Calculated properties

A surface Al atom (bonded to 6 Ru and 4 Al, and to C of the adsorbate; level with the adsorbate-free surface's top heavy atom) beside intact adsorbed CH2 on bare RuAl(110) (coverage 1.00 per nm²) was studied in r2SCAN+rVV10, where its min. Al-Ru bond distance equals 2.54 Å, its largest bonded Al–Ru distance equals 2.60 Å, its minimum bond distance r<sub>min</sub>(Al–Al) equals 2.95 Å, its Al-Al bond length (max) equals 2.97 Å and its r(Al_surf–C_ads) equals 2.19 Å.